HSE06 predicts that In3Ir4Fe (P4/mmm, #123) (-2.4% biaxial strain in the (001) plane) has a D(E) averaged from about 0.2 eV below to about 0.2 eV above EF of 0.262 states/eV per atom, a spin polarisation near the Fermi level of -15.13 % and a maximum site-projected spin moment of 3.732 μ_B.